With r²SCAN+rVV10, we obtain for the reaction B(C2H5)3(g) → B(C2H5)2* + C2H5* (dissociative adsorption; B(C2H5)2 goes to the N atom and C2H5 to the Al atom) at two top atoms that face each other across a trough (bare Al and bare N) on clean AlN(10-10) surface (1.23 nm² cell) (remark: charges from the smooth valence density) a Bader charge on the reacting Al atom in the transition state of 2.38 e, a Bader charge on the reacting N atom in the transition state of -2.36 e, a Bader charge on the reacting B atom in the transition state of 1.96 e and a Bader charge on the reacting C atom in the transition state of -0.62 e.

Calculations on the reaction O-Al(OMe)2* + H2O → O-Al(OH)(OMe)* + MeOH (co-reactant's ligand exchange; following O-H* + Al(OMe)3 → O-Al(OMe)2* + MeOH; the grafted Al is bonded to one O and one OH of the surface) on (101) surface of α-cristobalite SiO<sub>2</sub> with 4.9 Q³ silanols per nm² (1.63 nm² cell) with r²SCAN+rVV10 (remark: charges from the smooth valence density) yield a Bader charge on the reacting Al atom in the transition state of 2.48 e.

Calculations on the ligand transfer F* + SiCl3(CH3) → Cl* + SiFCl2(CH3), which hands Cl to a top Al atom (originally bonded to 2 O and 2 F) on fluorinated α-Al2O3(0001), with 10.2 F per nm² (1.37 nm² cell) with r²SCAN+rVV10 (remark: the starting site has a lower form) yield a Bader charge of the reacting Al atom at the transition state of 2.59 e, a Bader charge of the reacting F atom at the transition state of -0.91 e, a Bader charge of the reacting Si atom at the transition state of 2.95 e and a Bader charge of the reacting Cl atom at the transition state of -0.75 e.